Calculated properties

crystal & space group & case & theory & remark & net moment [μB per atom] \\
\hline
RbMgCrCl$_{6}$ & P312 & using the RbMgCrBr$_{6}$ cell parameters & HLE16 & - & 0.33 \\
MnPt$_{2}$Co$_{3}$ & C2/m & - & HISS & - & 1.83 \\
MnPt7 & Cmmm & +1.5% biaxial strain in the (001) plane & PBEsol & - & 0.55 \\
ScTiMn$_{4}$ & F$\bar{4}$3m & parallel spin configuration & WC & - & 0.26 \\
Fe$_{5}$Al$_{4}$Si & P4/mmm & - & HSE06 & - & 0.28 \\
VSnS$_{3}$Se & Ima2 & biaxially strained by +2% in the (001) plane & PBEsol & - & 0.15 \\
Co$_{3}$Sn$_{2}$Pd$_{2}$Ni & P$\bar{4}$m2 & - & r²SCAN & - & 0.67 \\
VPd$_{3}$ & Pm$\bar{3}$m & +4.5% [001] uniaxial strain, lateral dimensions fixed & PBEsol & - & 0.32 \\
TaNi$_{7}$ & Fm$\bar{3}$m & uniaxial [110] strain of +1.5% & PBEsol & doubtful & 0.08 \\
V$_{4}$Mo$_{3}$Ni & P4/mmm & - & r²SCAN & - & 0.20 \\
Li2MnCl4 & I-42m & +0.8% biaxial strain in the (001) plane & r²SCAN & - & 0.71 \\
Co$_{5}$Al & P$\bar{6}$2m & under an applied pressure of 4 GPa & PBEsol & - & 1.09 \\